According to r2SCAN+rVV10, the band of the O-H stretch of weakly hydrogen-bonded OH bonded to Si (the lower in wavenumber of 2 such; one mode per cell) at the reacting site after the step O-SiMe3* + AlMe3 → O-AlMe2* + SiMe4 (earlier: SiMe3(NMe2) binds at O-H and loses NMe2 as HNMe2) on α-cristobalite SiO2(101) slab bearing 4.9 single silanols (≡Si-OH) per square nanometer of surface (1.6 nm² surface cell) (remark: the product may have lower forms) has an average length of the stretching bonds of 0.966 Å, a Cartesian harmonic force constant k coupling the two atoms along their bond of 47.3 eV/Å² and a H-bond contact distance between H and C of 2.28 Å.